DFT results

Compound & Symmetry & Method & net spin moment [Bohr magnetons per atom] \\
\hline
pyrite-type RhSe2 & Pa-3 & r2SCAN+rVV10 & 0.00 \\